Calculated properties

1. FeTaO4 (Cmmm): LAK (remark: not the ground state) net moment 0.83 μB/atom
2. B2 HfPt: PBEsol density 17.34 g/cm³, mean distance to the nearest neighbour 2.853 Å, lattice constant a 3.295 Å, mean distance from the Hf site to its 10 nearest neighbours 2.942 Å; vs measured: a = 3.362 Å (CsCl type)